Calculations on HgMgS4Se4Zn6 [Fmm2, orthorhombic] with hybrid DFT (HSE06) yield a formation energy from the elements of -0.90 eV/atom.
With optB88-vdW, we obtain for I substituting for Te in W3MoSe6Te2 [Pmm2] (1 in 4) a substitutional energy of 0.75 eV.
With r2SCAN+rVV10, we obtain for the (100) surface of Y2Cu2Ga [C2/c] (9.1 Å film) a specific surface energy of 1.40 J m⁻².
With DFT (r2SCAN), we obtain for a neutral interstitial H atom in CdS [R3m, rhombohedral] (24-atom cell, S-rich) a formation energy E_f of 2.15 eV.
Calculations on an AsRhZr(110) slab [F-43m, cubic] (8.5 Å film) with DFT (PBEsol) yield a specific surface energy of 1.89 J m⁻².
With DFT (PBEsol), we obtain for an In2PtSc(100) slab [I4/mmm, tetragonal] (9.0 Å film) (remark: doubtful) a near-Fermi-level density of states (DOS, window half-width ≈ 0.2 eV) of 0.543 states/eV per atom.
With r2SCAN+SOC, we obtain for a GeLaPt2(110) slab [Pnma, orthorhombic] (7.7 Å film) a calculated band gap E_g of 0.00 eV.
Calculations on C2Nb2Ti [C2/c, monoclinic] with DFT (PBEsol) yield a near-Fermi-level density of states (DOS, window half-width ≈ 0.4 eV) of 0.512 states/eV per atom.
Calculations on a neutral K-on-Pb antisite in K2PbHfSe4 [P2/m] (32-atom cell) with DD-RSH-CAM (remark: doubtful) yield a cell spin magnetic moment of 0.000 Bohr magnetons and a largest local magnetic moment (spin contribution) of 0.000 Bohr magnetons.
Calculations on a Re substitutional on Te (next to 3 As) in As2Ge2Te5 [P-3m1, trigonal] (1 in 20) with hybrid DFT (HSE06) yield a calculated largest gap near E_F of 0.573 eV and a calculated occupied-unoccupied gap of 0.000 eV.
Calculations on a K substitutional on Li in CdF6LiRb2 [Fm-3m, cubic] (1 in 4) with DFT (r2SCAN) (remark: doubtful) yield a substitutional energy of 1.46 eV.
Calculations on a Ge substitutional on N (4-fold site) in H3I3N2 [P2_1/m, monoclinic] (1 in 8) with DD-PBE0 yield a calculated largest gap near E_F of 0.764 eV, a calculated occupied-unoccupied gap of 0.435 eV, a cell spin magnetic moment of 1 Bohr magnetons and a largest local magnetic moment (spin contribution) of 0.289 Bohr magnetons.
Calculations on a 2D form of Br4InOTa [C2, monoclinic] (1 layer) with hybrid DFT (HSE06) yield an electron effective mass m* of 0.49 m_0.
Calculations on Sc5GeS5 [C2/m] with PET-OMAD-S (machine-learned potential) yield an average volume per atom of 19.2 A^3/atom.
With DFT (r2SCAN), we obtain for double perovskite IrLa2NaO6 an a-axis lattice constant of 5.588 angstrom, a lattice constant b of 5.925 angstrom and a c of 9.693 angstrom.
With MACE-MPA-0 (machine-learned potential), we obtain for a Sb substitutional on Pb in Hg3PbTe4 [P-43m, cubic] (1 in 4) a substitutional energy of 0.95 eV.
Calculations on Ag substituting for Mg in Mg4IrCu [I422] (1 in 32) with BLYP yield a near-Fermi-level density of states (DOS, window half-width ≈ 0.4 eV) of 0.276 states/eV per atom.
Calculations on Lu substituting for Y (7-fold site) in Y4Ir2Pd [R-3m] (1 in 16) with DFT (PBEsol) yield a near-Fermi-level density of states (DOS, window half-width ≈ 0.4 eV) of 0.513 states/eV per atom.
Calculations on a (110)-oriented film of SrTl (about 8 Å thick, with Mg for the outermost Sr) with DFT (r2SCAN) yield a work function φ of 3.71 eV.
Calculations on La2Pt2SiGe3 [Amm2] with rev-vdW-DF2 (remark: doubtful: it includes the strain energy of another functional's geometry) yield a formation energy from the elements of -0.95 eV/atom.
With SevenNet-0 (machine-learned potential), we obtain for the (100) surface of RuO2 [C2/m] (20.7 Å film) a specific surface energy of 1.01 J m⁻².
Calculations on a Pd substitutional on Cu in stannite Cu2GeHgS4 [I-42m, tetragonal] (1 in 8) with PET-OMat-S (machine-learned potential) yield a substitutional energy of 0.81 eV.
With rSCAN, we obtain for a Se substitutional on vanadium in zircon-type LaO4V (1 in 8) (remark: doubtful: it includes the strain energy of another functional's geometry) a substitutional energy of 8.59 eV.
With vdW-DF3-opt2, we obtain for a 2D form of BiMgZn [C2/m, monoclinic] (1 layer) (remark: doubtful) a work function φ of 4.31 eV.